Relaxed structures from a DFT study of a C vacancy near the interface of Al2O3 on 4H-SiC(0001)

They can include metastable forms and reference structures, such as a clean host or a free molecule. Learned potentials proposed many of the starting structures, and made any amorphous part.

A periodic cell (Al50C74H4O81Si75, charge +1, net moment 1 μB), relaxed in r2SCAN:
284
Lattice="11.0974 0 0 -0.4268 11.0892 0 0.2194 0.2714 24.2736" pbc="T T T"
C 8.169 0.796 0.12
C 10.316 3.08 0.221
C 7.306 3.747 0.213
C 4.273 4.438 0.174
C 6.475 6.655 0.225
C 0.43 8.207 0.203
C 5.577 9.627 0.179
C 0.049 0.09 0.292
C 5.168 1.518 0.311
C 3.421 7.511 0.283
C 8.668 8.913 0.259
C 2.581 10.475 0.286
C 2.205 2.336 0.374
C 1.282 5.235 0.374
C 9.45 5.979 0.426
Si 6.477 0.265 0.798
Si 8.597 2.521 0.788
Si 5.6 3.272 0.839
Si 4.731 6.188 0.766
Si 6.883 8.399 0.789
Si 0.449 1.841 0.878
Si 7.721 5.45 0.902
Si 1.693 7.015 0.864
Si 3.916 9.206 0.9
Si 0.865 9.896 0.879
Si 8.991 10.682 0.851
Si 3.485 1.074 0.977
Si 2.629 4.057 0.997
Si 10.695 4.741 1.05
Si 9.906 7.699 0.984
C 6.462 0.3 2.722
C 8.591 2.525 2.725
C 5.596 3.275 2.749
C 4.727 6.228 2.711
C 6.9 8.44 2.715
C 3.469 1.065 2.821
C 0.482 1.81 2.773
C 2.61 4.032 2.847
C 7.724 5.476 2.793
C 1.741 6.971 2.776
C 9.875 7.709 2.842
C 3.885 9.206 2.777
C 0.907 9.929 2.774
C 9.015 10.671 2.753
C 10.708 4.747 2.884
Si 1.75 0.568 3.401
Si 9.86 1.307 3.387
Si 6.884 2.032 3.361
Si 3.906 2.797 3.429
Si 8.987 4.238 3.431
Si 6.01 5.001 3.389
Si 3.037 5.767 3.417
Si 8.156 7.208 3.409
Si 5.18 7.95 3.357
Si 2.181 8.694 3.404
Si 10.291 9.444 3.409
Si 7.308 10.165 3.372
Si 4.337 10.914 3.406
Si 0.902 3.518 3.454
Si 0.052 6.483 3.46
C 1.757 0.576 5.287
C 9.862 1.307 5.293
C 6.874 2.036 5.276
C 3.897 2.793 5.314
C 0.905 3.521 5.333
C 8.999 4.251 5.322
C 6.013 5.007 5.295
C 3.032 5.757 5.322
C 0.051 6.48 5.344
C 8.161 7.218 5.313
C 5.176 7.953 5.274
C 2.184 8.696 5.303
C 10.295 9.447 5.302
C 7.303 10.166 5.277
C 4.321 10.913 5.297
Si 6.454 0.31 5.909
Si 3.467 1.063 5.91
Si 0.474 1.795 5.922
Si 8.572 2.527 5.924
Si 5.607 3.279 5.919
Si 2.613 4.023 5.937
Si 10.711 4.747 5.943
Si 7.723 5.493 5.928
Si 4.743 6.239 5.931
Si 9.874 7.723 5.934
Si 6.877 8.448 5.921
Si 3.898 9.183 5.914
Si 0.909 9.941 5.893
Si 9.004 10.669 5.91
Si 1.75 6.983 5.953
C 6.443 0.303 7.799
C 3.471 1.07 7.794
C 0.477 1.797 7.808
C 8.566 2.524 7.819
C 5.609 3.284 7.812
C 2.609 4.021 7.827
C 10.711 4.745 7.831
C 7.733 5.5 7.818
C 4.737 6.238 7.83
C 9.884 7.728 7.841
C 6.876 8.444 7.819
C 3.892 9.18 7.814
C 0.923 9.971 7.766
C 9.002 10.664 7.8
C 1.74 6.982 7.871
Si 8.136 0.792 8.436
Si 5.179 1.552 8.422
Si 2.189 2.288 8.437
Si 10.276 3.007 8.433
Si 4.321 4.505 8.448
Si 9.441 5.994 8.446
Si 0.495 8.287 8.443
Si 8.584 8.937 8.448
Si 2.632 10.441 8.412
Si 10.713 11.162 8.4
Si 7.309 3.784 8.461
Si 1.316 5.233 8.466
Si 6.45 6.718 8.463
Si 3.451 7.463 8.47
Si 5.599 9.669 8.458
C 8.117 0.759 10.336
C 5.171 1.544 10.296
C 10.262 2.953 10.318
C 4.314 4.483 10.35
C 9.445 5.961 10.319
C 8.623 8.902 10.335
C 2.625 10.414 10.311
C 10.716 11.098 10.286
C 2.192 2.266 10.35
C 7.313 3.783 10.384
C 1.298 5.162 10.371
C 6.436 6.701 10.353
C 3.38 7.448 10.377
C 5.589 9.642 10.37
Si 0.916 9.86 10.793
Si 0.478 1.74 10.9
Si 8.546 2.481 10.905
Si 5.609 3.256 10.941
Si 8.998 10.636 10.914
Si 6.401 0.289 10.983
Si 3.484 1.057 10.951
Si 2.622 3.976 10.967
Si 10.666 4.675 10.955
Si 4.728 6.212 10.969
Si 9.831 7.619 11.039
Si 6.869 8.407 11.018
Si 3.871 9.159 10.966
Si 7.748 5.524 11.053
Si 1.7 6.821 11.055
H 0.504 1.677 12.372
O 0.88 9.419 12.372
O 10.544 4.649 12.535
H 4.701 6.198 12.459
O 9.068 10.7 12.545
O 6.185 0.358 12.616
O 3.614 1.127 12.624
O 8.441 2.413 12.566
O 5.591 3.172 12.61
O 2.761 3.986 12.644
O 6.899 8.295 12.615
O 3.754 9.253 12.612
O 7.954 5.713 12.673
O 1.846 6.771 12.694
O 9.723 7.84 12.663
Al 4.251 10.833 13.488
Al 3.98 2.867 13.587
Al 8.066 7.407 13.593
Al 9.583 1.025 13.744
Al 6.899 2.321 13.747
Al 9.354 4.066 13.692
Al 2.014 8.458 13.669
Al 10.151 9.401 13.701
Al 2.566 5.41 13.964
O 10.345 2.595 14.136
O 10.57 11.104 14.31
O 7.978 0.996 14.604
O 5.119 1.892 14.629
O 7.731 3.741 14.59
O 8.68 8.907 14.629
O 2.688 10.161 14.564
O 3.937 4.376 14.743
O 2.905 7.096 14.74
O 0.469 8.733 14.727
O 2.077 1.747 14.867
Al 1.137 11.127 14.906
O 1.259 4.57 14.97
Al 0.715 2.832 15.066
O 9.752 5.206 15.059
O 5.161 10.412 15.116
O 7.605 6.805 15.257
Al 7.919 5.113 15.742
Al 6.681 11.158 15.775
Al 0.122 5.503 15.99
Al 3.825 9.608 16.056
Al 8.138 8.381 16.242
Al 4.739 1.392 16.266
Al 4.446 4.406 16.432
Al 2.838 7.171 16.498
O 10.968 2.398 16.629
O 0.97 6.901 16.618
Al 0.37 8.625 16.578
O 0.578 10.71 16.603
O 6.243 4.378 16.752
O 4.519 8.009 16.846
O 2.295 8.899 16.813
O 6.404 1.377 16.883
O 7.362 10.006 16.905
O 3.464 11.122 16.992
O 9.709 8.472 17.138
O 4.06 2.788 17.151
O 8.883 5.062 17.322
O 3.25 5.539 17.268
Al 0.235 0.972 17.598
O 0.343 4.713 17.642
Al 6.854 2.939 17.702
O 7.289 7.443 17.723
Al 10.038 3.574 17.753
Al 1.916 10.447 17.846
O 8.536 2.623 18.091
Al 5.626 7.78 18.22
O 1.861 1.103 18.374
Al 1.877 5.176 18.421
Al 8.637 6.469 18.37
O 9.655 11.215 18.543
Al 3.284 2.128 18.598
O 0.585 9.084 18.607
Al 7.122 10.311 18.69
O 5.546 9.482 18.896
Al 9.901 9.082 18.974
O 10.656 2.589 19.21
O 2.379 3.567 19.211
O 2.709 9.99 19.325
Al 9.148 1.454 19.403
O 6.16 3.459 19.356
O 9.824 7.241 19.414
O 7.368 0.814 19.55
O 4.606 1.187 19.471
O 5.355 6.459 19.52
O 8.187 9.296 19.611
O 1.692 6.449 19.677
Al 4.311 10.469 19.677
O 8.132 5.506 19.773
Al 1.782 8.431 19.831
Al 6.47 5.115 19.951
Al 1.013 2.845 20.122
Al 5.921 2.049 20.458
O 3.375 8.135 20.616
Al 9.437 6.294 20.925
O 10.204 9.703 20.945
O 1.524 1.37 21.037
Al 4.423 6.897 21.068
O 9.623 1.168 21.198
O 0.668 4.193 21.181
Al 1.506 5.824 21.427
Al 8.515 9.189 21.407
O 4.511 10.336 21.44
Al 11.161 0.263 21.487
O 1.365 9.118 21.514
O 4.425 2.56 21.6
O 3.419 5.474 21.6
O 11.028 6.859 21.73
O 8.284 7.4 21.714
O 7.209 2.345 21.79
O 6.44 5.149 21.787
O 5.729 7.887 21.856
O 9.249 4.699 22.018
Al 3.024 9.339 22.047
O 7.27 10.368 21.964
Al 2.986 1.447 22.128
Al 8.265 0.949 22.38
Al 7.658 3.963 22.52
Al -0.005 8.537 22.523
Al 5.755 9.607 22.486
Al 3.942 4.072 22.614
Al 6.884 6.791 22.57
Al 10.842 4.21 22.735
O 2.757 10.968 23.037
O 0.39 0.366 23.141
O 3.515 8.044 23.128
O 9.365 9.158 23.117
O 2.603 2.828 23.172
O 1.225 5.264 23.218
H 5.365 1.783 23.49
H 9.719 6.298 23.612

A periodic cell (Al50C74H4O81Si75, charge +1, net moment 1 μB), relaxed in r2SCAN:
284
Lattice="11.0974 0 0 -0.4268 11.0892 0 0.2194 0.2714 24.2736" pbc="T T T"
C 8.162 0.787 0.119
C 10.308 3.069 0.215
C 7.298 3.737 0.214
C 4.265 4.427 0.172
C 6.468 6.644 0.225
C 0.422 8.195 0.204
C 5.572 9.617 0.179
C 0.041 0.078 0.29
C 5.159 1.505 0.306
C 3.413 7.498 0.273
C 8.662 8.902 0.256
C 2.572 10.464 0.283
C 2.197 2.325 0.37
C 1.274 5.224 0.373
C 9.441 5.968 0.425
Si 6.468 0.255 0.798
Si 8.589 2.51 0.789
Si 5.591 3.259 0.835
Si 4.721 6.176 0.763
Si 6.876 8.388 0.789
Si 0.439 1.829 0.875
Si 7.713 5.439 0.904
Si 1.685 7.003 0.862
Si 3.907 9.193 0.895
Si 0.856 9.884 0.881
Si 8.982 10.671 0.85
Si 3.476 1.061 0.974
Si 2.62 4.044 0.997
Si 10.686 4.729 1.049
Si 9.897 7.687 0.983
C 6.449 0.285 2.719
C 8.58 2.509 2.724
C 5.583 3.257 2.744
C 4.712 6.212 2.706
C 6.888 8.424 2.713
C 3.455 1.049 2.817
C 0.468 1.792 2.769
C 2.597 4.015 2.844
C 7.712 5.461 2.792
C 1.727 6.955 2.771
C 9.862 7.694 2.84
C 3.87 9.189 2.77
C 0.894 9.913 2.772
C 9.001 10.654 2.75
C 10.696 4.731 2.882
Si 1.737 0.551 3.4
Si 9.847 1.287 3.389
Si 6.871 2.015 3.358
Si 3.893 2.78 3.426
Si 8.975 4.221 3.429
Si 5.996 4.984 3.383
Si 3.019 5.75 3.415
Si 8.143 7.193 3.409
Si 5.166 7.933 3.352
Si 2.165 8.676 3.402
Si 10.276 9.429 3.41
Si 7.295 10.149 3.37
Si 4.323 10.897 3.401
Si 0.889 3.498 3.451
Si 0.039 6.468 3.461
C 1.74 0.555 5.282
C 9.844 1.28 5.298
C 6.858 2.016 5.271
C 3.88 2.771 5.311
C 0.888 3.495 5.326
C 8.983 4.229 5.319
C 5.995 4.985 5.285
C 3.007 5.736 5.317
C 0.032 6.462 5.345
C 8.145 7.2 5.312
C 5.157 7.932 5.266
C 2.164 8.674 5.298
C 10.277 9.429 5.299
C 7.285 10.147 5.273
C 4.303 10.892 5.291
Si 6.435 0.29 5.904
Si 3.448 1.04 5.907
Si 0.457 1.769 5.923
Si 8.555 2.503 5.922
Si 5.59 3.258 5.911
Si 2.593 4 5.933
Si 10.7 4.724 5.934
Si 7.705 5.472 5.918
Si 4.719 6.215 5.914
Si 9.858 7.711 5.942
Si 6.858 8.43 5.914
Si 3.876 9.161 5.907
Si 0.891 9.92 5.896
Si 8.983 10.639 5.92
Si 1.728 6.966 5.965
C 6.422 0.282 7.794
C 3.45 1.043 7.79
C 0.454 1.765 7.809
C 8.548 2.495 7.819
C 5.591 3.258 7.807
C 2.586 3.992 7.823
C 10.702 4.715 7.815
C 7.714 5.481 7.809
C 4.707 6.206 7.804
C 9.869 7.719 7.846
C 6.847 8.426 7.81
C 3.865 9.154 7.801
C 0.901 9.946 7.756
C 8.972 10.62 7.82
C 1.714 6.965 7.881
Si 8.115 0.758 8.44
Si 5.154 1.525 8.416
Si 2.167 2.256 8.437
Si 10.262 2.98 8.427
Si 7.291 3.756 8.44
Si 4.296 4.476 8.434
Si 9.447 5.983 8.401
Si 6.407 6.705 8.421
Si 5.562 9.65 8.442
Si 2.601 10.412 8.409
Si 10.689 11.122 8.407
Si 1.301 5.213 8.47
Si 3.432 7.435 8.46
Si 0.475 8.283 8.512
Si 8.551 8.883 8.483
C 9.442 5.91 10.24
C 8.095 0.723 10.341
C 5.139 1.515 10.291
C 10.252 2.919 10.315
C 4.286 4.446 10.335
C 6.379 6.698 10.302
C 5.517 9.646 10.347
C 2.572 10.369 10.307
C 10.681 11.035 10.289
C 2.167 2.222 10.352
C 7.287 3.746 10.39
C 1.286 5.132 10.38
C 3.407 7.405 10.363
C 8.511 8.831 10.402
Si 0.861 9.715 10.751
Si 0.454 1.677 10.89
Si 8.546 2.442 10.906
Si 5.572 3.221 10.927
Si 10.647 4.65 10.926
Si 7.697 5.515 10.87
Si 4.705 6.173 10.939
Si 3.82 9.132 10.946
Si 8.971 10.582 10.934
Si 6.372 0.272 10.976
Si 3.449 1.006 10.952
Si 2.595 3.937 10.966
Si 1.73 6.815 11.049
Si 6.743 8.428 11.018
Si 9.296 7.383 11.32
O 8.11 6.255 12.334
H 0.475 1.639 12.363
H 4.723 6.152 12.433
O 0.848 9.391 12.381
O 10.441 4.693 12.505
O 6.177 0.334 12.611
O 3.615 1.096 12.629
O 8.473 2.364 12.57
O 5.588 3.164 12.596
O 2.756 3.951 12.646
O 6.762 8.441 12.635
O 3.716 9.221 12.602
O 9.076 10.704 12.564
O 1.89 6.724 12.704
O 9.723 7.945 12.784
Al 4.254 10.793 13.471
Al 3.972 2.848 13.59
Al 2.023 8.45 13.647
Al 9.597 1.036 13.73
Al 6.909 2.355 13.73
Al 7.984 7.691 13.658
Al 10.211 9.469 13.708
Al 9.47 4.019 13.764
Al 2.597 5.425 13.95
O 10.418 2.582 14.152
O 10.617 11.153 14.308
O 7.759 3.878 14.449
O 7.999 1.067 14.629
O 5.162 1.942 14.639
O 2.723 10.17 14.573
O 3.959 4.394 14.729
O 2.924 7.115 14.749
O 8.644 9.085 14.68
O 0.493 8.771 14.757
O 2.151 1.762 14.882
Al 1.181 11.138 14.913
O 1.292 4.578 14.975
Al 0.783 2.835 15.095
O 9.804 5.203 15.082
O 5.187 10.433 15.117
O 7.651 6.879 15.229
Al 7.963 5.176 15.713
Al 6.703 11.191 15.777
Al 0.174 5.52 16.006
Al 3.85 9.629 16.062
Al 4.762 1.417 16.263
Al 8.161 8.462 16.289
Al 4.473 4.425 16.414
Al 2.866 7.193 16.503
O 11.005 2.421 16.637
O 1 6.924 16.634
Al 0.401 8.651 16.603
O 0.609 10.744 16.613
O 6.284 4.392 16.708
O 4.548 8.028 16.847
O 2.327 8.923 16.836
O 6.424 1.404 16.89
O 7.369 10.055 16.938
O 3.49 11.147 16.997
O 9.733 8.505 17.149
O 4.09 2.815 17.153
O 8.896 5.096 17.312
O 3.279 5.556 17.27
Al 0.261 0.999 17.617
Al 6.874 2.966 17.699
O 0.37 4.734 17.656
O 7.305 7.472 17.717
Al 10.062 3.6 17.756
Al 1.946 10.48 17.854
O 8.559 2.651 18.086
Al 5.639 7.802 18.233
O 1.89 1.138 18.382
Al 1.91 5.195 18.433
Al 8.649 6.493 18.372
Al 3.317 2.155 18.602
O 0.6 9.097 18.607
O 9.682 11.233 18.556
Al 7.122 10.34 18.715
O 5.553 9.502 18.912
Al 9.918 9.11 18.992
O 10.68 2.599 19.203
O 2.406 3.588 19.221
O 6.17 3.481 19.347
Al 9.166 1.476 19.405
O 9.831 7.261 19.419
O 2.705 10.03 19.35
O 4.629 1.201 19.472
O 5.369 6.477 19.525
O 7.386 0.846 19.555
O 8.194 9.315 19.613
O 1.706 6.465 19.686
Al 4.315 10.482 19.694
O 8.142 5.517 19.765
Al 1.795 8.443 19.83
Al 6.481 5.133 19.956
Al 1.036 2.853 20.12
Al 5.934 2.068 20.457
O 3.403 8.161 20.593
Al 9.44 6.3 20.927
O 10.211 9.716 20.942
O 1.528 1.375 21.04
Al 4.424 6.911 21.077
O 9.629 1.188 21.2
O 0.67 4.198 21.175
Al 1.504 5.83 21.434
Al 8.521 9.194 21.411
Al 11.162 0.276 21.486
O 1.372 9.094 21.515
O 4.517 10.352 21.454
O 4.426 2.569 21.596
O 3.42 5.483 21.599
O 11.024 6.856 21.735
O 8.281 7.404 21.708
O 7.212 2.355 21.791
O 6.447 5.157 21.786
O 5.733 7.897 21.861
O 9.249 4.7 22.014
Al 3.028 9.341 22.047
O 7.276 10.377 21.96
Al 2.994 1.445 22.127
Al 8.268 0.958 22.381
Al 7.66 3.969 22.525
Al -0.001 8.533 22.53
Al 5.764 9.615 22.49
Al 3.933 4.074 22.614
Al 6.886 6.797 22.574
Al 10.84 4.204 22.73
O 2.744 10.962 23.033
O 0.379 0.347 23.14
O 3.504 8.026 23.113
O 9.364 9.151 23.114
O 2.599 2.823 23.168
O 1.223 5.255 23.216
H 5.357 1.769 23.485
H 9.71 6.286 23.61

A periodic cell (Al50C74H4O81Si75, charge +1, net moment 1 μB), relaxed in r2SCAN:
284
Lattice="11.0974 0 0 -0.4268 11.0892 0 0.2194 0.2714 24.2736" pbc="T T T"
C 8.173 0.797 0.121
C 10.322 3.082 0.223
C 7.312 3.748 0.207
C 4.279 4.439 0.168
C 6.481 6.658 0.217
C 0.436 8.209 0.2
C 5.58 9.627 0.176
C 0.054 0.092 0.289
C 5.171 1.519 0.311
C 3.428 7.514 0.285
C 8.674 8.915 0.256
C 2.586 10.477 0.284
C 2.208 2.337 0.372
C 1.289 5.238 0.371
C 9.459 5.982 0.421
Si 6.48 0.267 0.797
Si 8.603 2.523 0.786
Si 5.606 3.274 0.835
Si 4.739 6.19 0.76
Si 6.889 8.402 0.783
Si 8.997 10.685 0.85
Si 0.455 1.842 0.88
Si 7.729 5.454 0.894
Si 1.7 7.018 0.862
Si 3.921 9.21 0.901
Si 0.87 9.9 0.877
Si 3.488 1.075 0.977
Si 2.635 4.057 0.991
Si 10.703 4.744 1.048
Si 9.912 7.703 0.981
C 6.469 0.307 2.72
C 8.6 2.532 2.722
C 5.604 3.279 2.744
C 4.741 6.233 2.7
C 6.91 8.447 2.71
C 3.472 1.069 2.823
C 0.492 1.813 2.778
C 2.619 4.033 2.839
C 7.736 5.483 2.785
C 1.752 6.976 2.772
C 9.884 7.717 2.838
C 3.893 9.215 2.775
C 0.914 9.935 2.773
C 9.025 10.678 2.753
C 10.719 4.752 2.88
Si 5.19 7.958 3.349
Si 1.756 0.568 3.413
Si 9.869 1.315 3.388
Si 6.894 2.04 3.357
Si 3.916 2.8 3.426
Si 8.998 4.247 3.426
Si 6.024 5.006 3.38
Si 3.053 5.767 3.399
Si 8.166 7.216 3.405
Si 2.189 8.703 3.4
Si 10.3 9.452 3.412
Si 7.317 10.174 3.368
Si 4.346 10.924 3.404
Si 0.913 3.523 3.453
Si 0.062 6.49 3.453
C 1.762 0.571 5.31
C 9.873 1.322 5.292
C 6.888 2.051 5.271
C 3.91 2.795 5.313
C 0.918 3.53 5.332
C 9.014 4.266 5.316
C 6.036 5.014 5.283
C 3.061 5.753 5.291
C 0.066 6.492 5.333
C 8.174 7.232 5.31
C 5.187 7.967 5.264
C 2.196 8.706 5.297
C 10.304 9.458 5.307
C 7.313 10.182 5.273
C 4.332 10.929 5.292
Si 6.464 0.328 5.903
Si 3.475 1.068 5.92
Si 0.483 1.805 5.93
Si 8.584 2.545 5.921
Si 5.621 3.291 5.914
Si 2.631 4.029 5.926
Si 10.725 4.763 5.939
Si 7.742 5.508 5.926
Si 4.767 6.245 5.907
Si 1.782 6.976 5.909
Si 9.888 7.735 5.936
Si 6.887 8.464 5.912
Si 3.909 9.203 5.903
Si 0.914 9.93 5.925
Si 9.013 10.687 5.91
C 6.451 0.334 7.793
C 3.469 1.074 7.81
C 0.485 1.81 7.817
C 8.579 2.557 7.815
C 5.622 3.303 7.809
C 2.631 4.026 7.816
C 10.728 4.773 7.828
C 7.759 5.525 7.818
C 4.777 6.247 7.798
C 1.81 6.952 7.785
C 9.903 7.748 7.847
C 6.887 8.471 7.806
C 3.903 9.213 7.798
C 0.917 9.928 7.833
C 9.008 10.694 7.799
Si 8.141 0.832 8.431
Si 5.181 1.575 8.42
Si 2.196 2.308 8.442
Si 10.287 3.042 8.436
Si 4.338 4.529 8.438
Si 1.347 5.242 8.434
Si 6.475 6.746 8.45
Si 3.51 7.481 8.406
Si 0.56 8.171 8.444
Si 8.588 8.975 8.442
Si 5.606 9.703 8.446
Si 2.616 10.442 8.44
Si 10.716 11.171 8.419
Si 7.321 3.817 8.458
Si 9.462 6.032 8.46
C 8.098 0.848 10.329
C 5.155 1.591 10.294
C 10.263 3.059 10.322
C 4.325 4.534 10.345
C 9.493 6.107 10.342
C 6.463 6.755 10.339
C 3.485 7.503 10.291
C 8.534 9.016 10.322
C 2.553 10.436 10.344
C 10.675 11.194 10.298
C 2.185 2.337 10.362
C 7.321 3.857 10.383
C 1.326 5.273 10.35
C 5.568 9.713 10.354
Si 1.766 7.028 10.789
Si 0.459 1.836 10.909
Si 8.547 2.56 10.902
Si 5.614 3.308 10.935
Si 4.76 6.265 10.944
Si 3.866 9.215 10.944
Si 8.954 10.73 10.913
Si 6.39 0.348 10.974
Si 3.462 1.101 10.951
Si 2.626 4.064 10.963
Si 10.694 4.798 10.965
Si 7.784 5.609 11.046
Si 9.791 7.856 11.039
Si 6.834 8.473 11.005
Si 0.815 10.011 10.982
H 0.485 1.753 12.382
H 4.697 6.269 12.432
O 1.571 7.311 12.358
O 10.581 4.703 12.546
O 9.041 10.784 12.548
O 6.183 0.4 12.608
O 3.61 1.169 12.623
O 8.426 2.473 12.564
O 5.586 3.2 12.609
O 6.865 8.331 12.602
O 3.757 9.304 12.588
O 0.828 9.867 12.603
O 2.767 4.047 12.659
O 7.977 5.757 12.674
O 9.683 7.965 12.679
Al 4.264 10.854 13.495
Al 4.005 2.829 13.557
Al 8.034 7.457 13.592
Al 1.942 8.572 13.597
Al 6.888 2.352 13.747
Al 9.341 4.126 13.668
Al 10.054 9.502 13.74
Al 9.521 1.089 13.766
O 10.299 2.645 14.147
Al 2.578 5.21 14.11
O 10.396 11.16 14.469
O 7.929 1.041 14.611
O 5.103 1.851 14.62
O 7.705 3.781 14.581
O 2.752 6.953 14.598
O 8.596 8.954 14.645
O 2.707 10.124 14.575
O 3.953 4.271 14.793
O 0.437 8.858 14.75
O 1.996 1.631 14.863
Al 1.039 11.001 14.861
O 1.23 4.467 15.035
O 9.731 5.246 15.044
Al 0.664 2.732 15.094
O 5.168 10.405 15.117
O 7.582 6.821 15.252
Al 7.919 5.133 15.736
Al 6.675 11.16 15.779
Al 0.084 5.467 16
Al 3.82 9.59 16.039
Al 4.722 1.362 16.266
Al 8.103 8.385 16.253
Al 2.786 7.135 16.399
Al 4.446 4.365 16.483
O 0.926 6.889 16.559
Al 0.34 8.62 16.595
O 0.564 10.658 16.622
O 10.927 2.363 16.662
O 6.228 4.368 16.783
O 4.504 7.95 16.754
O 2.292 8.852 16.791
O 6.385 1.37 16.89
O 7.345 10.01 16.92
O 3.466 11.085 17.002
O 9.677 8.454 17.144
O 4.043 2.75 17.166
O 3.212 5.519 17.227
O 8.878 5.054 17.317
Al 0.222 0.918 17.585
Al 6.84 2.92 17.713
O 0.32 4.703 17.658
O 7.264 7.43 17.717
Al 10.02 3.554 17.782
Al 1.916 10.419 17.832
O 8.517 2.606 18.109
Al 5.585 7.746 18.171
O 1.845 1.072 18.369
Al 1.864 5.154 18.419
Al 8.625 6.468 18.364
Al 3.262 2.095 18.609
O 0.57 9.043 18.6
O 9.65 11.194 18.56
Al 7.09 10.283 18.698
O 5.509 9.445 18.863
Al 9.885 9.075 18.983
O 10.624 2.593 19.248
O 2.364 3.546 19.206
O 2.696 9.954 19.313
Al 9.135 1.433 19.415
O 6.143 3.439 19.363
O 9.811 7.23 19.414
O 4.586 1.162 19.48
O 5.329 6.434 19.494
O 7.344 0.788 19.557
O 8.164 9.278 19.616
O 1.687 6.428 19.668
Al 4.294 10.445 19.666
O 8.117 5.5 19.766
Al 1.767 8.409 19.828
Al 6.457 5.1 19.941
Al 0.997 2.836 20.129
Al 5.909 2.026 20.463
O 3.351 8.11 20.627
Al 9.432 6.284 20.921
O 10.194 9.689 20.936
O 1.52 1.36 21.032
Al 4.421 6.882 21.05
O 9.612 1.14 21.205
O 0.673 4.187 21.188
Al 1.51 5.815 21.424
Al 8.507 9.179 21.411
O 4.505 10.312 21.426
Al 11.158 0.246 21.486
O 1.355 9.125 21.51
O 4.421 2.547 21.601
O 3.42 5.461 21.593
O 11.031 6.854 21.722
O 8.286 7.39 21.72
O 7.205 2.332 21.79
O 6.435 5.138 21.779
O 5.726 7.869 21.838
O 9.25 4.692 22.012
Al 3.015 9.331 22.045
O 7.26 10.353 21.97
Al 2.977 1.44 22.128
Al 8.256 0.935 22.386
Al 7.657 3.953 22.513
Al -0.005 8.527 22.521
Al 5.743 9.588 22.484
Al 3.945 4.063 22.611
Al 6.88 6.78 22.563
Al 10.843 4.211 22.737
O 2.764 10.965 23.035
O 0.4 0.375 23.138
O 3.528 8.054 23.132
O 9.37 9.162 23.114
O 2.601 2.826 23.169
O 1.227 5.268 23.217
H 5.363 1.782 23.491
H 9.731 6.302 23.607
